Computed values

With PBEsol on HSE06 geometries, we obtain for the complex formed by a fluorine-for-oxygen substitution and hydrogen in an interstitial position (F_O–H_i) in theta-Al2O3 [C2/m] (charge +1, spin 1/2, on the O site with 3 Al at a mean 1.83 Å, about C1 symmetry, nucleus: Al with 3 O at 1.73 to 1.77 Å, 1 F at 1.86 Å and 1 H at 1.98 Å, 1.98 Å from the atom with the most spin) (remark: this charge is never the stable one; the isotropic part lacks core polarization) an a_iso(²⁷Al) of 72.7 MHz and a ²⁷Al anisotropic hyperfine constant b (A∥ = a + 2b) of 10.8 MHz.
With r2SCAN on HSE06 geometries, we obtain for Si on Al's site next to Zr on Al's site in wurtzite AlN [P63mc] (charge 0, spin 1, about C1 symmetry, nucleus: Al with 4 N at 1.84 to 1.90 Å, 3.22 Å from the atom with the most spin) (remark: the isotropic part lacks core polarization) an a_iso(²⁷Al) of 13.4 MHz and a ²⁷Al anisotropic hyperfine constant b (A∥ = a + 2b) of 0.81 MHz.